Simulation summary

According to rigid-ion Morse (force field), ZrTiO4 (Pmmm, No. 47) (under uniaxial strain of -1.2% in the [010] direction) has an elastic strain energy of 2.432 meV per atom and a σ_uniaxial (tensile > 0) of -5.608 GPa.

According to PET-OMat-S+D3(BJ) (machine-learned potential), In3Ga5Se5S3 (P3m1, No. 156) (ε_biax = -0.75% in the (0001) plane) has an elastic strain energy of 0.890 meV per atom and an average in-plane stress (tensile positive) of -0.762 GPa.

At the DFT-r2SCAN level, Y2NbVO8 (I-4m2) (+1% biaxial strain in the (110) plane) shows an elastic strain energy of 1.434 meV per atom and an average in-plane stress (tensile positive) of 1.774 GPa.

At the r2SCAN+rVV10 level, orthorhombic MoO3 (ε_biax = +2.4% in the (010) plane) shows an elastic strain energy of 3.765 meV per atom and an average in-plane stress (tensile positive) of 2.295 GPa.

According to DFT-HSE06, Mo2Cr3C2 (C2/m, No. 12) (under uniaxial strain of +1.2% in the [100] direction) has an elastic strain energy of 1.360 meV per atom and a σ_uniaxial (tensile > 0) of 4.092 GPa.

At the MACE-MPA-0 (machine-learned potential) level, WRuCu (I4mm, No. 107) (ε_biax = -1% in the (110) plane) shows an elastic strain energy of 4.648 meV per atom and an average in-plane stress (tensile positive) of -5.594 GPa.

According to DFT-PBEsol, Te2SeSO8 (Cm, No. 8) (+1% axial strain along [010] at fixed cross-section) has an elastic strain energy of 0.867 meV per atom and a σ_uniaxial (tensile > 0) of 2.233 GPa.

According to PET-OMAD-S (machine-learned potential), PtPd2Tl (P4/mmm, No. 123) (ε_biax = +0.8% in the (001) plane) has an elastic strain energy of 0.905 meV per atom and an average in-plane stress (tensile positive) of 1.089 GPa.